Calculations on gaseous Nb(NMe2)4 (name: tetrakis(dimethylamido)niobium) with ωB97M-V//ωB97X-D3(BJ) (remark: a ground state's spin is unsure; the ion is at best metastable) yield a Nb 4d share of the extra electron's orbital in the relaxed anion of 82 %, a Nb 5s share of the extra electron's orbital in the relaxed anion of 10 %, a C 2p share of the extra electron's orbital in the relaxed anion of 4 % and a root-mean-square radius of the extra electron's orbital in the relaxed anion of 1.8 Å. With r2SCAN+SOC, we obtain for Li7Ge2 in Cmmm, #65 (crystal structure from r2SCAN, cell edges c, a, b in order of increasing length) a mean Fermi velocity of 6.16 ×10⁵ m/s.